imidazole adsorbed on bare TiN(100) (coverage 0.86 per nm², intact) was studied in r²SCAN+rVV10 (remark: this method missed its lab check), where its adsorption energy E$_{ads}$ (negative = exothermic) equals -1.14 eV.
Within PBEsol, Sr-doped monoclinic HfO$_2$ (P21/c) with Sr on 6.25% of cation sites and charge-compensating vacancies on 3.12% of O sites (stress-free, one quasi-random Hf30Sr2O62 cell) (remark: not checked against measurements) is found to have a pseudocubic short-axis length of 5.134 Å, an intermediate pseudocubic lattice constant of 5.183 Å and a maximum pseudocubic lattice parameter of 5.313 Å.
the bond scission of adsorbed BH$_3$ that gives BH$_2$* and H* on ruthenium (10$\bar{1}$1) was studied in optB88-vdW//rev-vdW-DF2 (remark: the same calculation in rev-vdW-DF2 missed its lab check), where its forward barrier E$_a$,fwd, referenced to the adsorbed reactant equals 0.24 eV and its E$_{TS}$ relative to the gas-phase reactant equals -2.55 eV.
Within r2SCAN, interstitial O in beta-Ga2O3 in C2/m (charge 0, at a 3-fold site of O, C1 symmetry, atom: the defect's O, with 1 O and 1 Ga as neighbours) is found to have a single-atom spring constant k$_{max}$ along the stiffest direction with all other atoms clamped of 34.6 eV/Å², an on-site force constant along the intermediate principal axis (all other atoms fixed) of 12.5 eV/Å² and an on-site force constant along the softest direction (all other atoms fixed) of 2.66 eV/Å².
Within PBEsol ΔSCF on r²SCAN+rVV10 geometries, a C atom (bonded to 3 H and C) of intact adsorbed Pt(MeCp)Me3 on clean (100) surface of silicon with p(2×2) ordering of buckled dimers (coverage 0.85 per nm²) (remark: not checked against measurements; partly dissociated, with a bond stretched by over 18%; at best metastable, as a reacted form is lower) is found to have a core-level C 1s binding-energy shift (relative to C bonded to 3 H and C in gaseous Pt(MeCp)Me3) of -0.71 eV.
Within r²SCAN+rVV10//rev-vdW-DF2, SiH$_3$SiH$_2$* → SiH$_3$* + SiH$_2$* over the Si-terminated (011) facet of PtSi (b < a < c) (remark: not checked against measurements) is found to have a reaction energy for separately adsorbed reactants and products of -0.54 eV.
Within a mean-field microkinetic model on RPBE//rev-vdW-DF2 (worse than guessing on published processes), the thermal ALD process for RuAl with Ru$_3$(CO)$_{12}$ as the first precursor and AlH(CH$_3$)$_2$ as the second reactant on Al-terminated RuAl(100) (doses: 10 Pa for 2 s then 100 Pa for 10 s, with 5 s purges) (remark: this model missed its lab check; growth from the precursor alone may be false; the model has no sink for the precursor's carbon, so any that stays limits growth; some by-products' volatility is assumed; no growth of RuAl, with solid C favoured; that may be false, as this functional puts deposition too far uphill) is found to have a net Al growth per cycle at 100 °C of 0.00 atoms/nm², a net Ru growth per cycle at 100 °C of 0.00 atoms/nm², a net Al growth per cycle at 200 °C of 0.00 atoms/nm² and a net Ru growth per cycle at 200 °C of 0.00 atoms/nm².
A Zn atom (bonded to 5 O; 3.70 Å from the defect) at an O vacancy holding one H (charge +1; as H on metal; the missing O was bonded to 3 In and 1 Ga; nearest metals In at 2.1 Å, In at 2.2 Å, Ga at 2.3 Å, In at 2.3 Å and Ga at 3.3 Å) in InGaZnO$_4$ with an amorphous structure was studied in r2SCAN (remark: such values missed their lab check; a learned potential made the glass), where its ⁶⁷Zn C_Q equals -8.6 MHz and its quadrupolar asymmetry equals 0.71.
a vacancy of W in free-standing monolayer WS2 (2H) under 2% biaxial compression was studied in rev-vdW-DF2 (remark: such values missed their lab check), where its (−1/−2) CTL above the VBM equals 2.10 eV, its (−1/−2) CTL below the CBM equals -0.23 eV and its ε(-1/-2) − E$_{vac}$ equals -3.74 eV.
Within r²SCAN + defect scattering theory, an aluminum self-interstitial ($\mathrm{Al_{i}}$) in TiAl$_3$ in I4/mmm, No. 139 (D022 structure) (remark: not checked against measurements; a host atom left its site as it relaxed) is found to have an isotropic average of the dilute-limit defect resistivity per at.% of 6.23 μΩ cm per at.%, a Δρ$_0$,a/c in the dilute limit of 6.62 μΩ cm per at.% and a specific residual resistivity along the c axis (dilute limit) of 5.45 μΩ cm per at.%.
the gas-phase dissociative ionization e⁻ + PdH2 → PdH⁺ + H + 2 e⁻ was studied in PBE0-D3(BJ)//ωB97X-D3(BJ) (remark: not checked against measurements; a species has a lower, rearranged form), where its E$_{th}$ (thermochemical, 0 K) equals 9.86 eV.
Within transition-state theory on optB88-vdW//r²SCAN+rVV10, the reaction MoO2Br2 → MoO2Br* + Br* at a full inhibitor layer of bis(dimethylamino)dimethylsilane (bound by SiMe2(NMe2)2 → SiC6H17N2* + ½ H2; 2.0 per nm²) on clean Mo(110) surface (1.54 nm² cell, gas at 10 Pa) (remark: not checked against measurements; from a constrained structure, not a true saddle; the adsorbed precursor is ionized, so this holds only at about one per cell; the inhibitors move aside, over an unknown barrier; the rate leaves out the wait in a deeper state, so may be far too fast; the top may be a constrained point on the way into the layer; with estimated vibrations) is found to have a log10 of net reaction events per site per second at 250 °C, disregarding competing reactions of 4.1, a log10 of net reaction events per site per second at 400 °C, disregarding competing reactions of 4.1 and a log10 of net reaction events per site per second at 550 °C, disregarding competing reactions of 4.0.
Within harmonic transition-state theory on rev-vdW-DF2, the decomposition of SiHF$_3$* into SiF$_3$* and H* over Si/Ti-terminated TiSi$_2$(131) in the C54 phase (lattice constants ordered a < b < c) (remark: this method missed its lab check on barriers; no saddle, as the path falls straight to the products) is found to have a log10 of the rate constant of the forward reaction in s⁻¹ at 200 °C of 12.2, a log10 of the rate constant of the forward reaction in s⁻¹ at 300 °C of 12.3, a log10 of the rate constant of the forward reaction in s⁻¹ at 400 °C of 12.3, a log10 of the reverse rate constant in s⁻¹ at 300 °C, per site at unit coverages of 10.6 and a log10 of the reactive uptake coefficient per gas-surface collision at T = 300 °C of 0.0.
The removal of one surface atom as AlCl3(g) on hydroxylated (0001) surface of α-Al$_2$O$_3$ (15.3 bridging OH per nm²) after OH-to-Cl exchange of 5.1 per nm² (1.37 nm² cell) was studied in HSE06//r²SCAN+rVV10 (remark: not checked against measurements; a rebuilt layer, which a real surface needn't reach; an upper bound), where its ΔE$_{rem}$ (minimum over sites found, any ligands supplied by the surface) equals 2.08 eV.
Within rev-vdW-DF2, an antiparallel bilayer of PtSe2 sliding from AbC AcB to AbC BaC stacking (sites lettered from the bottom, anions in capitals) (remark: the same calculation in r2SCAN+rVV10 missed its lab check; sensitive to the choice of valence shells) is found to have a FK-model width of a shear domain boundary of 2.70 nm.
an epitaxial V film lattice-matched in plane to fcc Co(100) was studied in r²SCAN+rVV10 (remark: this method missed its lab check on wetting; the program warned about an electronic state), where its differential formation energy per atom of monolayer 1, unstrained bulk metal reference (wetting if negative) equals 0.30 eV, its formation energy per atom of monolayer 2 relative to the unstrained bulk metal equals -0.19 eV, its change in surface free energy from the first ML at 0 K, with the metal chemical potential set to the bulk metal equals 0.79 J m⁻², its binding energy per atom of the first monolayer relative to free atoms (positive = bound) equals 4.61 eV and its energy of the substrate-capped first monolayer relative to the uncapped overlayer, per film atom equals -0.26 eV.